First-principles data

The initial uptake of MoCl5 after the inhibitor aniline (100 Pa; a full layer wherever it stays) on bare Mo(110) versus amorphous SiO2 with 4.1 Si-CH3 per nm² (precursor at 10 Pa) was studied in transition-state theory on optB88-vdW//r2SCAN+rVV10 (no better than guessing on published processes) (remark: r2SCAN+rVV10 missed its lab check on sticking probabilities; first steps on ideal surfaces, not a film's selectivity; one patch of a glass that a learned potential made; the limits are for a further step that takes 1 s or no time; the slab may have a lower form; this approach missed its lab check on selectivity; uptake on methylated SiO2 is rough), where its lower limit of log10 of the uptake rate on Mo(110) over that on methylated SiO2 (250 °C) equals 17.0, its lower limit of log10 of the uptake rate on Mo(110) over that on methylated SiO2 (400 °C) equals 13.0, its lower limit of log10 of the uptake rate on Mo(110) over that on methylated SiO2 (550 °C) equals 10.6, its upper limit of log10 of the uptake rate on Mo(110) over that on methylated SiO2 (250 °C) equals 20.6, its upper limit of log10 of the uptake rate on Mo(110) over that on methylated SiO2 (400 °C) equals 17.2 and its upper limit of log10 of the uptake rate on Mo(110) over that on methylated SiO2 (550 °C) equals 13.0.